First-principles data

the gas-phase dissociative electron attachment e⁻ + GaEtCl2 → GaCl2 + C2H5⁻ / B2GP-PLYP-D3(BJ)//ωB97X-D3(BJ) (remark: not checked against measurements) / 0 K thermochemical threshold energy 3.35 eV
H⁻ + SbCl2⁺ ion-pair channel of gas-phase SbHCl2 under electron impact / B2GP-PLYP-D3(BJ)//ωB97X-D3(BJ) (remark: not checked against measurements) / 0 K thermochemical threshold energy 10.28 eV
gas-phase dissociative ionization e⁻ + Si(allyl)Cl3 → Si(allyl)Cl2⁺ + Cl + 2 e⁻ / r2SCAN-D4//ωB97X-D3(BJ) (remark: not checked against measurements) / 0 K thermochemical threshold energy 11.71 eV
the gas-phase dissociative electron attachment e⁻ + CH2C≡CH → C2H⁻ + CH2, parent molecule: propargyl radical / ωB97M-V//ωB97X-D3(BJ) (remark: not checked against measurements) / 0 K thermochemical threshold energy 3.29 eV
the gas-phase dissociative ionization e⁻ + GeBr → Ge⁺ + Br + 2 e⁻ / PBE0-D3(BJ)//ωB97X-D3(BJ) (remark: not checked against measurements) / 0 K thermochemical threshold energy 11.40 eV
H-loss channel forming GeHCl2⁻ in DEA to gaseous GeH2Cl2 / r2SCAN-D4//ωB97X-D3(BJ) (remark: not checked against measurements) / 0 K thermochemical threshold energy 0.36 eV
gas-phase ion-pair formation e⁻ + MoCpCl → MoCl⁺ + Cp⁻ + e⁻ / B2GP-PLYP-D3(BJ)//ωB97X-D3(BJ) (remark: not checked against measurements) / 0 K thermochemical threshold energy 10.33 eV
I-loss channel forming SiH2⁻ in DEA to gaseous SiH2I / r2SCAN-D4//ωB97X-D3(BJ) (remark: not checked against measurements) / 0 K thermochemical threshold energy 1.27 eV
Cl⁻ production by DEA to gas-phase CFClBr with CFBr as the neutral fragment / r2SCAN-D4//ωB97X-D3(BJ) (remark: not checked against measurements) / 0 K thermochemical threshold energy -0.74 eV
gas-phase ion-pair formation e⁻ + SnMe3Ph → SnMe3⁺ + Ph⁻ + e⁻ / B2GP-PLYP-D3(BJ)//ωB97X-D3(BJ) (remark: not checked against measurements) / 0 K thermochemical threshold energy 8.73 eV
gas-phase dissociative electron attachment e⁻ + GaMe2Et → GaMe2 + C2H5⁻ / PBE0-D3(BJ)//ωB97X-D3(BJ) (remark: not checked against measurements) / 0 K thermochemical threshold energy 3.27 eV
gas-phase electron-impact dissociative ionization LuH + e⁻ → H⁺ + Lu + 2e⁻ / B2GP-PLYP-D3(BJ)//ωB97X-D3(BJ) (remark: not checked against measurements; includes a large, rough spin-orbit shift; an atom's spin-orbit lowering may be too small) / 0 K thermochemical threshold energy 16.65 eV
gas-phase dissociative electron attachment e⁻ + TaCl4(NMe2) → TaCl4⁻ + NMe2 / ωB97M-V//ωB97X-D3(BJ) (remark: not checked against measurements; a ground state's spin is unsure) / 0 K thermochemical threshold energy 1.22 eV
the gas-phase dissociative ionization e⁻ + SiMe3(tBu) → SiMe2(tBu)⁺ + CH3 + 2 e⁻ / r2SCAN-D4//ωB97X-D3(BJ) (remark: not checked against measurements) / 0 K thermochemical threshold energy 9.74 eV
the gas-phase ion-pair formation e⁻ + InMe(Me-amd) → InMe⁺ + Me-amd⁻ + e⁻, Me-amd: N,N'-dimethylacetamidinato / ωB97M-V//ωB97X-D3(BJ) (remark: not checked against measurements) / 0 K thermochemical threshold energy 7.66 eV
I-loss channel forming CClBrI⁻ in DEA to gaseous CClBrI2 / CCSD(T)//ωB97X-D3(BJ) (remark: not checked against measurements) / 0 K thermochemical threshold energy -0.72 eV
dissociative ionization of gas-phase S(O)H2 by electron impact to give H2S⁺ + O + 2e⁻ / r2SCAN-D4//ωB97X-D3(BJ) (remark: not checked against measurements) / 0 K thermochemical threshold energy 13.20 eV
gas-phase dissociative ionization e⁻ + GeMe2F2 → GeMe2F + F⁺ + 2 e⁻ / ωB97M-V//ωB97X-D3(BJ) (remark: not checked against measurements) / 0 K thermochemical threshold energy 23.13 eV
I⁻ + ZnH⁺ ion-pair channel of gas-phase ZnHI under electron impact / B2GP-PLYP-D3(BJ)//ωB97X-D3(BJ) (remark: not checked against measurements) / 0 K thermochemical threshold energy 8.35 eV
process HONO(g) + e⁻ → N(OH)(g) + O⁺(g) + 2e⁻, parent molecule: nitrous acid / ωB97M-V//ωB97X-D3(BJ) / 0 K thermochemical threshold energy 19.27 eV
gas-phase ion-pair formation e⁻ + TaEtCl4 → TaCl4⁻ + C2H5⁺ + e⁻ / PBE0-D3(BJ)//ωB97X-D3(BJ) (remark: not checked against measurements; a ground state's spin is unsure) / 0 K thermochemical threshold energy 8.55 eV
gas-phase ion-pair formation e⁻ + TaEtCl4 → TaEtCl3⁺ (rearranged) + Cl⁻ + e⁻ / ωB97M-V//ωB97X-D3(BJ) (remark: not checked against measurements) / 0 K thermochemical threshold energy 6.93 eV
H⁻ production by DEA to gas-phase MoH(CO) with Mo(CO) as the neutral fragment / PBE0-D3(BJ)//ωB97X-D3(BJ) (remark: not checked against measurements) / 0 K thermochemical threshold energy 2.09 eV
I-loss channel forming SiBr⁻ in DEA to gaseous SiBrI / ωB97M-V//ωB97X-D3(BJ) (remark: not checked against measurements) / 0 K thermochemical threshold energy 1.64 eV
dissociative ionization of gas-phase CFBr2 by electron impact to give CFBr⁺ + Br + 2e⁻ / r2SCAN-D4//ωB97X-D3(BJ) (remark: not checked against measurements) / 0 K thermochemical threshold energy 11.78 eV
process SiHF2(g) + e⁻ → SiHF(g) + F⁺(g) + 2e⁻ / PBE0-D3(BJ)//ωB97X-D3(BJ) (remark: not checked against measurements) / 0 K thermochemical threshold energy 22.66 eV
the gas-phase ion-pair formation e⁻ + Zr(MeCp)Me(OMe) → Zr(MeCp)Me⁺ + OCH3⁻ + e⁻ / r2SCAN-D4//ωB97X-D3(BJ) (remark: not checked against measurements) / 0 K thermochemical threshold energy 9.16 eV
process MnS2(g) + e⁻ → MnS(g) + S⁺(g) + 2e⁻ / CCSD(T)//ωB97X-D3(BJ) (remark: not checked against measurements) / 0 K thermochemical threshold energy 13.07 eV
gas-phase electron collision with CF3CH=CHF that yields a singly charged atomic fluorine cation, neutral CHFCHCF2 and 2 free electrons, parent molecule: (E)-1,3,3,3-tetrafluoropropene / CCSD(T)//ωB97X-D3(BJ) / 0 K thermochemical threshold energy 22.36 eV
the gas-phase ion-pair formation e⁻ + nHexNH2 → CH3CH2CH2CH2CH2⁻ + CH2NH2⁺ + e⁻, parent molecule: hexylamine / ωB97M-V//ωB97X-D3(BJ) (remark: not checked against measurements) / 0 K thermochemical threshold energy 9.70 eV
gas-phase dissociative electron attachment e⁻ + InMe3(SMe2) → InMe2(SMe2)⁻ (as loosely held pieces) + CH3 / B2GP-PLYP-D3(BJ)//ωB97X-D3(BJ) (remark: not checked against measurements) / 0 K thermochemical threshold energy 1.75 eV
gas-phase dissociative electron attachment e⁻ + SiCl2(NEtMe) → SiCl(NEtMe) + Cl⁻ / PBE0-D3(BJ)//ωB97X-D3(BJ) (remark: not checked against measurements) / 0 K thermochemical threshold energy -0.67 eV